vdW-DF2 run on LaVO4 (space group I41/a), started as C2/c finished: relative total energy (I41/amd phase taken as zero) = 15.91 meV atom⁻¹